At the r2SCAN meta-GGA level, ZnO (hexagonal, P63mc) with 2.78% Mn occupancy on the Zn site (1.2×10²¹ cm⁻³) (neutral dopants on a regular lattice, r2SCAN cell of the dopant-free crystal, SOC off) (remark: not checked against measurements) shows a Mn character of the CBM of 1.2 % and a spin splitting at the bottom of the conduction band (E_minority − E_majority) of 0.038 eV.
At the LAK on r2SCAN geometries level, heavily Mn-doped ZnO (P6₃mc) at a doping level of 5.9×10²⁰ cm⁻³ (1.39% of Zn replaced) (neutral dopants on a regular lattice, r2SCAN cell of the dopant-free crystal, SOC off) (remark: not checked against measurements) shows a Mn character of the CBM of 0.7 % and a spin splitting at the bottom of the conduction band (E_minority − E_majority) of 0.017 eV.